First-principles data

Compound, Space group, Theory, Result
BrHIK, Pm, r²SCAN+rVV10, hole mass (along [101]) 0.33 m_e; hole mass (along b) 3.7 m_e; hole mass (at 21° from [10−1]) 9.5 m_e
Sn5Te6, C2/m, r²SCAN+rVV10, wavelength (dip in reflectance) 510 nm; reflectance (dip in reflectance) 55 %
PPtSc, Pnma, r2SCAN, elastic constant (C11) 159 GPa; elastic constant (C12) 129 GPa; elastic constant (C13) 109 GPa; elastic constant (C22) 252 GPa; elastic constant (C23) 122 GPa; elastic constant (C33) 328 GPa
LaY2Ni2B2N3, I4/mmm, r2SCAN, shear modulus 93.3 GPa; Young's modulus 237 GPa; Poisson ratio 0.27; density 6.43 g/cm³; hydrostatic bulk modulus 169 GPa; universal anisotropy index 0.24